crystal  case  theory  remark  result
am-InGaZnO4  O atom (bonded to 1 In and 2 Ga; 2.84 Å from the defect) at an O vacancy holding two H (charge 0; as two H on metals; the missing O was bonded to 1 Ga and 3 Zn; nearest metals Zn at 1.7 Å, Zn at 1.9 Å, Zn at 2.5 Å, Ga at 3.1 Å and In at 3.4 Å)  r2SCAN meta-GGA  such values missed their lab check; a learned potential made the glass  ¹⁷O C_Q 5.74 MHz; η_Q 0.77
1L-WS2 on polar 1L-CuInP2S6  cells: 2×2 on 1×1, strained to fit: polar layer, polar-layer dipole: away from WS2, contact side: Cu-free  HSE06-D3(BJ) on r²SCAN+rVV10 geometries  not checked against measurements  electrostatic potential difference (top vacuum minus bottom vacuum) -0.492 V
the gas-phase dissociative electron attachment e⁻ + SiH2(CF3) → SiH(CF3)⁻ + H  -  B2GP-PLYP-D3(BJ)//ωB97X-D3(BJ)  not checked against measurements  0 K thermochemical threshold energy 1.11 eV
short-circuited HfN(111)/wz-AlN(0001)/HfN(111) heterostructure with each electrode terminated by its Hf plane  8 cation layers, rock-salt HfN strained to match the film, abrupt interfaces, single domain, layers numbered along the polarization direction  r²SCAN+rVV10  not checked against measurements  out-of-plane polar offset Δz(cation–anion) at cation plane 7 0.61 Å; out-of-plane polar offset Δz(cation–anion) at cation plane 8 0.63 Å